Simulation summary

Calculations on the etch step (*O)2SiF2 + H(g) → (*O)SiHF2 + *O• (H• breaking the Si-O back bond, from the Si side) on α-quartz SiO₂(0001) with 9.7 × 10¹⁴ F atoms/cm² (supercell cross-section 1.44 nm²) with transition-state theory on HSE06-D3(BJ)//r2SCAN+rVV10 (remark: this method missed its lab check on barriers; a lower path may exist; semilocal DFT tends to lower or remove radicals' barriers) yield a decadic logarithm of the barrier-crossing frequency per vacant site in s⁻¹ from the gas at 1 Torr and 25 °C of -38.0, a decadic logarithm of the barrier-crossing frequency per vacant site in s⁻¹ from the gas at 1 Torr and 250 °C of -19.3 and a decadic logarithm of the barrier-crossing frequency per vacant site in s⁻¹ from the gas at 1 Torr and 600 °C of -9.4.

Calculations on an O atom (neighbours Ga at 1.84 Å (which has 4 O), In at 2.05 Å (5 O), Zn at 2.06 Å (5 O)) in In-Ga-Zn oxide (amorphous, 1:4:1 metal atomic ratio) (sample from quench run 6, no defects, structurally rearranged to lower energy, line broadening of 1 eV, absolute energy scale set by the measured peak of ZnO) with LAK with a full core hole on r2SCAN geometries (remark: not checked against measurements; a learned potential made the glass) yield an O K-edge absorption cross section at the 1st of 3 peaks of 0.99 Mb, an O K-edge XAS peak cross-section (peak 2 of 3) of 0.57 Mb and an O K-edge absorption cross section at the 3rd of 3 peaks of 0.52 Mb.

With r²SCAN, we obtain for an In atom (neighbours O at 2.07, 2.22, 2.27, 2.27 and 2.37 Å; H at 1.73 Å; nearest metal Zn at 2.90 Å; 1.73 Å from the defect) at an O vacancy with one H 3.4 Å away (charge -1; as H on metal; the missing O was bonded to 3 In and 1 Zn; the metals nearest to the vacant site are In at 1.7 Å, Zn at 2.0 Å, Zn at 2.2 Å, Zn at 2.7 Å and Zn at 3.0 Å) in amorphous In-Zn oxide (In:Zn = 1:3) (remark: such values missed their lab check, which had only other elements; a learned potential made the glass; it may ionize in a larger cell; metals trap two of the electrons, and in HSE06 such forms are almost never as stable as charge +1) a C_Q(¹¹⁵In) of -421 MHz and a quadrupole asymmetry parameter η of 0.07.

Calculations on Si-O bond breaking in SiH(CH₃)₂-OSiH₃ by water attack aided by H₃PO₄ in water, as a cluster model of a silylated oxide or low-k film (extra explicit waters: 3, etchant: 1 M, mechanism: associative) with ωB97M-V/SMD//B3LYP-D4 (remark: this method missed its lab check) yield a ΔG(separated reactants → reactant complex) at 25 °C of 23.8 kJ/mol, a Gibbs free energy of the first transition state (Si-O bond formation and 2 H transfers) relative to the separated reactants at 25 °C of 94.3 kJ/mol, a Gibbs free energy of the intermediate (adduct) relative to the separated reactants at 25 °C of 91.6 kJ/mol and a ΔGPC relative to isolated reactants (T = 25 °C) of 35.0 kJ/mol.

Calculations on a manganese substitutional on hafnium in ordered Hf₀.₅Zr₀.₅O₂ (space group Pc) (polar orthorhombic phase, Hf and Zr in alternate (001) planes, charge -1, spin 2, about C1 symmetry, nucleus: O with 1 Hf at 2.04 Å and 2 Zr at 2.04 to 2.14 Å, 2.71 Å from the atom with the most spin) with PBEsol on HSE06 geometries yield a Fermi contact hyperfine coupling a_iso of ¹⁷O of -3.17 MHz, a uniaxial hyperfine constant b of the oxygen-17 nucleus (A∥ = a + 2b) of -0.95 MHz, a CQ(¹⁷O) of 0.88 MHz and a Voronoi atomic spin population ρ of 0.019 electrons.

Calculations on an O atom (bonded to 3 Ga; 2.94 Å from the defect) at an O vacancy (charge 0; the missing O was bonded to 3 Ga; nearest metals Ga at 1.4 Å, Ga at 1.6 Å, Ga at 2.8 Å, Ga at 3.2 Å and Ga at 3.4 Å) in In-Ga-O in the amorphous phase (In:Ga at. ratio 1:5) with LAK on r2SCAN geometries (remark: such values missed their lab check; a learned potential made the glass) yield a NQCC C_Q for ¹⁷O of 5.60 MHz.

With HSE, we obtain for an iron substitutional on tin in cassiterite (tin dioxide) (lowest-energy configuration for each charge state) (remark: the supercell may bias an open shell's anisotropy; not checked against measurements) a change in formation energy per unit tensile biaxial strain in the (001) plane for charge state -1 with the Fermi level at the valence band maximum of 11 meV/% and a strain derivative of the defect formation energy under uniaxial tension along [100], charge state -1, Fermi level at the VBM of 2 meV/%.

Calculations on an Al atom (bonded to 3 O at 1.74 to 2.04 Å and 1 N at 1.89 Å; 2.0 Å into the amorphous Al2O3 from the electrode's outer plane) in a stack of metal-insulator-metal stack (amorphous Al₂O₃, TaN(001) electrodes) with LAK ΔSCF on r2SCAN geometries (remark: atoms' shifts narrowly missed their lab check; one small model of the interface; the stack has a lower, rebuilt form; the shift's zero is unsure by a few tenths of an eV; the frozen core made Al's shifts 12% off in test molecules) yield an Al 2p CLS vs. mean BE in a-Al₂O₃ at 3–5.5 Å from the metal of -0.93 eV.

Calculations on a 4-atom Pd cluster on monolayer MoSe2 (lowest heaped or upright form) with r2SCAN+rVV10 yield a shortest Pd-Pd bond length in the cluster of 2.62 Å, a minimum distance to surface Se atoms of 2.36 Å, an overall charge state of the cluster from Bader charge analysis of 0.02 e, a sum of the Hirshfeld spin moments of the cluster atoms of 0.0 Bohr magnetons and an E_adh (vs. isolated cluster at its as-adsorbed geometry, positive if bound) of 4.25 eV.

With ωB97M-V/SMD//B3LYP-D4, we obtain for the reaction H₂O + Hf(OH)₃(OHfF₃) → HfF₃(OH) + Hf(OH)₄ in aqueous solution (undissociated solutes at 1 mol L⁻¹ in pure water, no explicit solvent molecules) (remark: checked against only a few measurements) a G(products) − G(reactants) at 25 °C of 10.1 kJ/mol and a reaction energy (electronic, no ZPE or thermal corrections) of 38.2 kJ/mol.

Calculations on the band of the skeletal bend at C bonded to three C and N (mixed with the rock of CH3 bonded to C; skeletal bend at Mo bonded to three N and Si; the higher in wavenumber of 2 such; one mode per cell) at the reacting site after the step Si-H* + Mo(NtBu)2(NMe2)2 → Si-Mo(NtBu)2(NMe2)* + HNMe2 on Si(100)-(2×1)-H phase with all dimers doubly occupied as H–Si–Si–H (supercell cross-section 1.2 nm²) with r2SCAN+rVV10 (remark: the product may have lower forms) yield a vibrational frequency in the harmonic approximation of 467 cm-1 and an ω_harm (D in place of H) of 415 cm-1.

With rev-vdW-DF2, we obtain for Hf in place of one Al atom 4.2 Å below the Al/Ru-terminated RuAl(110) surface a height of Hf relative to the top atomic plane of the clean surface of -4.19 Å, a Hf offset from the lattice site of 0.02 Å, a nearest-neighbor Hf–Ru distance of 2.65 Å, a nearest-neighbor Hf–Al distance of 2.99 Å, a partial charge on Hf from Bader analysis of 1.41 e and a maximum host-atom displacement Δr_max of 0.11 Å.

With PBEsol on HSE06 geometries, we obtain for an O vacancy with added F (charge +1; at the Si0.75Ge0.25/SiO2 interface at the channel's upper face; nearest its centre are F at 0.0 Å, Si at 1.8 Å and Si at 1.8 Å) in a stack of HfO₂/SiO₂ on s-Si₀.₇₅Ge₀.₂₅(001) (pseudomorphic to Si) (remark: atoms' shifts narrowly missed their lab check; one small model of the interface; the alloy is an ordered stand-in) a defect-induced initial-state Si 2p core-level shift for one atom 3.7 Å from the defect center of 0.36 eV, a defect-induced initial-state Ge 2p core-level shift for one atom 3.7 Å from the defect center of 0.36 eV, a defect-induced initial-state Si 2p core-level shift for one atom 3.8 Å from the defect center of 0.35 eV, a defect-induced initial-state O 1s core-level shift for one atom 3.8 Å from the defect center of 0.30 eV, an initial-state ΔBE(O 1s) due to the defect (avg. of 3 atoms, 3.9 Å from defect center) of 0.23 eV and an initial-state ΔBE(Si 2p) due to the defect (avg. of 2 atoms, 4.2 Å from defect center) of 0.28 eV.

Calculations on aqueous F⁻ attack on cluster-modeled low-k organosilicate (Si(OSiH₃)(CH₃)₂-OSiH₃) with Si-O bond rupture (extra explicit waters: 3, etchant: 1 M, mechanism: associative) with LC-ωPBE-D3(BJ)/SMD//B3LYP-D4 (remark: this method missed its lab check; no saddle was found, so a constrained structure stands in for it; in ωB97M-V/SMD it lies below a neighboring minimum, so is no barrier from that side) yield a Gibbs free energy of the first transition state (Si-F bond formation) relative to the separated reactants at 25 °C of 71.5 kJ/mol.

Calculations on the reaction Sc(Me-amd)Cp2* → ScCp2* + Me-amd* on Al/Sc-terminated Al3Sc(111) precovered with 6.9 CH3 per nm² (2.03 nm² cell, Me-amd: N,N'-dimethylacetamidinate) with harmonic transition-state theory on RPBE//rev-vdW-DF2 (remark: the layer rearranges into a higher form than its reference, and a lower one may exist; DFT didn't follow the whole path; may be too fast, as any rise to the separated fragments isn't counted) yield a base-10 logarithm of the reaction probability per incident gas molecule at 300 °C, if not blocked by the layer of -50.1.

With r2SCAN+rVV10, we obtain for the reaction SiHCl3(g) → SiHCl2* + Cl* (dissociative adsorption; SiHCl2 goes to the Ge atom and Cl to the B atom) at the two atoms of one dimer (bare Ge and bare B) on otherwise H-covered Ge(001)-2×1 (2.56 nm² cell) (remark: this method missed its lab check on barriers; its electronic state is in doubt) an activation energy for the back reaction of 1.37 eV.

With a mean-field microkinetic model on optB88-vdW//rev-vdW-DF2 (worse than guessing on published processes), we obtain for thermal ALD of Ru on Ru(10-15) from Ru(cymene)(chd), then N2H4 (doses: 10 Pa for 2 s then 100 Pa for 10 s, with 5 s purges, chd: 1,3-cyclohexadiene, cymene: p-cymene) (remark: this model missed its lab check; every site acts as a step edge in the model; the precursor already loosens a ligand as it lands; the model has no sink for the precursor's carbon, so any that stays limits growth; unlimited, CVD-like growth from an endless supply of gas, with solid C favoured; not yet steady) a net Ru growth per cycle at 200 °C of 31 atoms/nm².

Calculations on interstitial O next to interstitial O in β-Si3N4 (space group P63/m) (net spin 1 μB at charge -1 and 0 μB at charge -2) with HSE06 + one-dimensional multiphonon theory (remark: from an extrapolated curve; other routes probably dominate; such values missed their lab check badly, and real capture can be far faster) yield a direct NMP hole capture cross section, 300 K, charge state -2 of 3.1e-15 cm², a direct NMP hole capture cross section, 150 K, charge state -2 of 3.6e-15 cm², a direct NMP hole capture cross section, 450 K, charge state -2 of 3.7e-15 cm², a nonradiative hole capture coefficient at 300 K, direct multiphonon emission, for a centre initially in charge state -2 of 3.6e-08 cm³/s and an apparent activation energy Eσ for hole capture at charge -2, from the cross-section near 300 K of 0.01 eV.

With HSE, we obtain for an O vacancy in the interface region of SiO₂ on relaxed Si₀.₂₅Ge₀.₇₅(001) (depth 4.0 Å in a-SiO₂ from interface 1, 2-fold Si-coordinated site, EF = EV(Si₀.₂₅Ge₀.₇₅), O₂ molecule as reference) (remark: one site in one model; not checked against measurements) an E_form(q = +1) of 8.22 eV and an E_form(q = 0) of 5.42 eV.

Calculations on a substitutional nitrogen dopant adjacent to a substitutional silicon dopant in germanium (at the measured lattice, charge 0, spin 1/2, about Cs symmetry, nucleus: Ge with 4 Ge at 2.44 to 2.45 Å, 2.44 Å from the atom with the most spin) with PBEsol on HSE06 geometries yield a Voronoi atomic spin population ρ of 0.033 electrons.

Calculations on Ge on Sb's site at the Sb core of the 90° Shockley partial in gallium antimonide (space group F-43m) (Burgers vector 1/6⟨112⟩, line along ⟨110⟩, glide plane (111), core structure: glide set, with the double-period reconstruction, one defect per 17.3 Å of line) with r²SCAN yield a dNN(Ge), bulk, q = -1 of 2.46 Å and a Löwdin atomic charge on Ge in the bulk (q = -1) of -0.10 e.

With r2SCAN-D4/SMD//B3LYP-D4, we obtain for the wet-etch step in which H₃PO₄ in water breaks the Sn-O bond of the SnO cluster model Sn(OH)-OSnOH (explicit solvation by 3 further H2O, 1 mol dm⁻³ etchant, mechanism in which the metal first coordinates the new ligand) (remark: this method missed its lab check; includes the metal's uptake of water; the metal may hold too few waters; forms with a further bridge, which can be much lower, were left out) a ΔG(separated reactants → reactant complex) at 25 °C of -113.3 kJ/mol, a Gibbs free energy of the first transition state (Sn-O bond formation) relative to the separated reactants at 25 °C of -103.2 kJ/mol, a ΔG(INT) relative to isolated reactants (bond unbroken, new metal-bound group other than H₂O, T = 25 °C) of -128.5 kJ/mol and a ΔGPC relative to isolated reactants (T = 25 °C) of -114.1 kJ/mol.

Calculations on the band of the rock of CH3 bonded to Si (the highest in wavenumber of 3 such; 3 modes per cell) at the reacting site after the step SiMe3(NMe2) → SiMe3* + NMe2* on clean GaN(10-10) (supercell cross-section 1.0 nm²) with rev-vdW-DF2 (remark: not checked against measurements; the product may have lower forms) yield an infrared intensity per cell for polarization perpendicular to the surface of 44 km/mol.

With RPBE, we obtain for a stepped Ni(100) surface with a single Zn adatom at a close-packed step (remark: the same calculation in r2SCAN+rVV10 missed its lab check on metal adatoms) an adatom binding energy at the foot of the step, relative to the free atom (negative if bound) of -1.644 eV.